Calculated properties

r2SCAN meta-GGA predicts that an O atom (bonded to 1 In and 2 Ga; 3.50 Å from the defect) at interstitial H (charge +1; as a hydroxyl; nearest metals Ga at 2.4 Å, In at 2.6 Å, Ga at 2.7 Å, In at 2.7 Å and Ga at 2.8 Å) in indium gallium oxide (amorphous, 2 In per 1 Ga) (remark: not checked against measurements; a learned potential made the glass; without the cell's charged background, about 0.2 eV higher per unit of positive charge; with the core hole its sign may differ) has an O 1s binding energy shift in the initial-state approximation, relative to the O mean in the pristine film of 0.02 eV and an initial-state O 1s core-level binding energy shift relative to the same atom in the defect-free structure of 0.08 eV. r2SCAN meta-GGA gives an O atom (bonded to 4 In; 3.46 Å from the defect) at an O vacancy holding one H (charge +1; as H on metal; the missing O was bonded to 4 In; nearest metals In at 2.0 Å, In at 2.4 Å, In at 2.5 Å, In at 2.7 Å and Zn at 3.1 Å) in indium zinc oxide (amorphous, 5 In per 1 Zn) (remark: not checked against measurements; a learned potential made the glass; without the cell's charged background, about 0.2 eV higher per unit of positive charge; with the core hole its sign may differ) an O 1s binding energy shift in the initial-state approximation, relative to the O mean in the pristine film of 0.00 eV and an initial-state O 1s core-level binding energy shift relative to the same atom in the defect-free structure of 0.03 eV. r2SCAN meta-GGA predicts that an O atom (bonded to 2 In and 2 Zn; 2.66 Å from the defect) at interstitial H (charge -1; as H on metal; nearest metals Zn at 1.8 Å, In at 2.0 Å, In at 2.1 Å, Zn at 2.9 Å and Zn at 2.9 Å) in indium zinc oxide (amorphous, 1 In per 2 Zn) (remark: not checked against measurements; a learned potential made the glass; usually not the lowest form at this charge; includes a lasting rearrangement of the glass; without the cell's charged background, about 0.2 eV higher per unit of positive charge; with the core hole its sign may differ) has an O 1s binding energy shift in the initial-state approximation, relative to the O mean in the pristine film of -0.19 eV and an initial-state O 1s core-level binding energy shift relative to the same atom in the defect-free structure of -0.04 eV. r2SCAN meta-GGA gives an O atom (bonded to 3 In and 1 Zn; 3.90 Å from the defect) at an O vacancy holding two H (charge 0; as two H on metals; the missing O was bonded to 4 In; nearest metals In at 1.9 Å, In at 2.1 Å, In at 2.4 Å, In at 2.6 Å and In at 3.4 Å) in amorphous In-Zn oxide (In:Zn = 2:1) (remark: not checked against measurements; a learned potential made the glass; with the core hole its sign may differ) an O 1s binding energy shift in the initial-state approximation, relative to the O mean in the pristine film of -0.18 eV and an initial-state O 1s core-level binding energy shift relative to the same atom in the defect-free structure of -0.12 eV. r2SCAN meta-GGA predicts that an O atom (bonded to 1 In and 3 Zn; 3.79 Å from the defect) at interstitial H (charge -1; as a hydroxyl; nearest metals Ga at 2.3 Å, Zn at 2.4 Å, In at 3.0 Å, Ga at 3.1 Å and In at 3.1 Å) in amorphous In-Ga-Zn oxide (In:Ga:Zn = 1:1:2) (remark: not checked against measurements; a learned potential made the glass; it may ionize in a larger cell; metals trap two of the electrons, and in HSE06 such forms are almost never as stable as charge +1; without the cell's charged background, about 0.2 eV higher per unit of positive charge; with the core hole its sign may differ) has an O 1s binding energy shift in the initial-state approximation, relative to the O mean in the pristine film of -0.38 eV and an initial-state O 1s core-level binding energy shift relative to the same atom in the defect-free structure of -0.48 eV. r2SCAN meta-GGA predicts that an O atom (bonded to 3 Ga; 3.95 Å from the defect) at an O vacancy (charge +2; the missing O was bonded to 2 In and 2 Ga; nearest metals Ga at 2.0 Å, Ga at 2.1 Å, In at 2.4 Å, In at 2.5 Å and Ga at 3.2 Å) in amorphous In-Ga oxide (In:Ga = 1:1) (remark: not checked against measurements; a learned potential made the glass; without the cell's charged background, about 0.2 eV higher per unit of positive charge; with the core hole its sign may differ) has an O 1s binding energy shift in the initial-state approximation, relative to the O mean in the pristine film of 0.42 eV and an initial-state O 1s core-level binding energy shift relative to the same atom in the defect-free structure of 0.31 eV. r2SCAN meta-GGA predicts that an O atom (bonded to 1 In and 2 Ga; 2.91 Å from the defect) at an O vacancy (charge 0; the missing O was bonded to 2 Ga and 1 Zn; nearest metals Ga at 1.6 Å, Ga at 1.9 Å, Zn at 2.6 Å, Ga at 3.0 Å and Ga at 3.1 Å) in amorphous In-Ga-Zn-O (In:Ga:Zn = 1:2:1) (remark: not checked against measurements; a learned potential made the glass; with the core hole its sign may differ) has an O 1s binding energy shift in the initial-state approximation, relative to the O mean in the pristine film of -0.20 eV and an initial-state O 1s core-level binding energy shift relative to the same atom in the defect-free structure of 0.02 eV. r2SCAN meta-GGA gives an O atom (bonded to 3 Ga; 2.64 Å from the defect) at an O vacancy with one H 3.0 Å away (charge -1; as H on metal; the missing O was bonded to 3 Ga; the metals nearest to the vacant site are Ga at 1.5 Å, Ga at 1.8 Å, Ga at 2.3 Å, Ga at 3.2 Å and Ga at 3.5 Å) in glassy Ga2O3 (remark: not checked against measurements; a learned potential made the glass; metals trap two of the electrons; without the cell's charged background, about 0.2 eV higher per unit of positive charge; with the core hole its sign may differ) an O 1s binding energy shift in the initial-state approximation, relative to the O mean in the pristine film of 0.36 eV and an initial-state O 1s core-level binding energy shift relative to the same atom in the defect-free structure of 0.57 eV.